Formula  Space group  Case  Theory  Remark  Average Fermi velocity [×10⁵ m/s]
Ba5Al5Sn  P-6m2  r2SCAN structure  r2SCAN  -  5.13
hexagonal Ga3 La1 Pd2  P6/mmm  r2SCAN-optimized geometry  HSE06  -  9.16
cubic Ca1 O4 Pd3  Pm-3n  r2SCAN-optimized geometry  PBEsol  it has a gap, or nearly one, in some functional, so may be no metal  2.22
orthorhombic Pd1 Si1 Zr1  Pnma  structure optimized with r2SCAN, axes chosen so that c > a > b  HSE06  its Fermi surface is small, so slight doping could change this greatly  4.20
tetragonal As2 Ni2 Sr1  I4/mmm  r2SCAN-optimized geometry  PBEsol  -  4.73
hexagonal Ga1 Ge1 Sr1  P6₃/mmc  r2SCAN-optimized geometry  PBEsol  -  4.76
LaOs2B2  Fddd  r2SCAN structure, axes a < b < c  LAK  -  4.31
tetragonal B2 Co2 Y1  I4/mmm  r2SCAN-optimized geometry  HSE06  -  6.78
TaN  P-62m  r2SCAN structure  r²SCAN + spin-orbit coupling  -  7.60
hexagonal In1 Pb3 Zr5  P6₃/mcm  r2SCAN-optimized geometry  r²SCAN + spin-orbit coupling  -  3.17
B2 ruthenium monosilicide  -  r2SCAN-optimized geometry  r2SCAN  -  11.9
cubic Pd1 Si1 Sr1  P2₁3  r2SCAN-optimized geometry  r2SCAN  -  5.51
orthorhombic Al1 Pd2  Pnma  structure optimized with r2SCAN, axes chosen so that c > a > b  r²SCAN + spin-orbit coupling  -  6.50
PdBe5  F-43m  r2SCAN structure  LAK  -  5.42
AlB2-type BaGa₂  -  r2SCAN-optimized geometry  r²SCAN + spin-orbit coupling  -  4.54
orthorhombic Ba2 Cu3 P4  Ibam  r²SCAN geometry, c < a < b setting  LAK  -  4.90
tetragonal In1 Ru1 Sc2  P4/mmm  r2SCAN-optimized geometry  LAK  -  7.08
L12 Al3Sc  Pm-3m  r2SCAN structure  PBEsol  -  8.82
CsCl-type ScRh  -  r2SCAN-optimized geometry  LAK  -  7.38
Ti3B4  Immm  r2SCAN structure, axes a < b < c  HSE06  -  6.04
FeB-type hafnium monosilicide  Pnma  relaxed using the r2SCAN functional, b the shortest axis and a the longest  HSE06  -  6.51
RhTe2  Pa-3  r2SCAN structure  HSE06  -  5.58
hexagonal Li2 Ni12 P7  P-6  r2SCAN-optimized geometry  HSE06  -  4.17
orthorhombic Au1 Ca1 In2  Cmcm  DFT-r2SCAN optimised structure, a0 < c0 < b0  r2SCAN  -  8.68